1. NaCl-type calcium telluride(001) surface, 18.9-Å-thick slab: DFT-PBEsol γ_surf 0.35 J/m²
2. orthorhombic TaPt₃ intermetallic (Pmmn), (100) face, 4.6-Å-thick slab: DFT-r2SCAN γ_surf 1.94 J/m²
3. orthorhombic chromium boride (Cr₃B₄) (Immm), (100) face, 7.3-Å-thick slab: r²SCAN+rVV10 (remark: doubtful: it includes the strain energy of another functional's geometry) γ_surf 4.07 J/m²
4. orthorhombic iridium molybdenum oxide (IrMoO₅) (Amm2), (010) face, 3.9-Å-thick slab: PET-MAD-S 1.6 (machine-learned potential) γ_surf 0.65 J/m²
5. rhombohedral Al₂Ga₃As₃Sb₂(112̄0) surface (R3m), 6.2-Å-thick slab: DFT-PBEsol γ_surf 0.65 J/m²
6. orthorhombic gallium aluminum nitride (Ga₂AlN₃) (Immm), (010) face, 8.3-Å-thick slab: DFT-PBEsol γ_surf 1.19 J/m²
7. GeSiO4 (Cmmm), (100) surface, 9.1 Å film: SCAN (remark: doubtful: it includes the strain energy of another functional's geometry) γ_surf 1.51 J/m²
8. sphalerite (zinc sulphide), (110) face, 3.9-Å-thick slab: DFT (LDA) (remark: doubtful: it includes the strain energy of another functional's geometry) γ_surf 0.52 J/m²
9. AgAl3 (C2/m), (001) surface, 14.4 Å film: DFT-PBEsol γ_surf 1.05 J/m²
10. rutile vanadium dioxide(100) surface (P4₂/mnm), 11.3-Å-thick slab: MACE-MPA-0 (machine-learned potential) γ_surf 0.77 J/m²
11. galena (lead(II) sulfide) (Fm3̄m), (001) face, 11.9-Å-thick slab: PET-MAD-S 1.6 (machine-learned potential) γ_surf 0.16 J/m²
12. ilmenite cobalt(II) titanate(0001) surface, 9.2-Å-thick slab: WC (remark: doubtful: it includes the strain energy of another functional's geometry) γ_surf 1.16 J/m²
13. CuPt-type Ga₀.₅In₀.₅As(112̄0) surface, 8.3-Å-thick slab: DFT-r2SCAN γ_surf 0.57 J/m²
14. orthorhombic Zn₂NCl(100) surface (Pna2₁), 9.1-Å-thick slab: MACE-MPA-0 (machine-learned potential) γ_surf 0.67 J/m²
15. orthorhombic tridymite (silica) (C222₁), (110) face, 8.8-Å-thick slab: MACE-MPA-0 (machine-learned potential) γ_surf 1.53 J/m²; vs experiment: SiO2 (amorphous): mean surface energy 0.26 J/m² (296 K, total surface energy (enthalpy), heat of solution)
16. theta-Al2O3 (C2/m), (100) surface, 5.7 Å film: MACE-MPA-0 (machine-learned potential) γ_surf 0.58 J/m²; vs experiment: Al2O3 (phase not stated): mean surface energy 0.905 J/m² (face)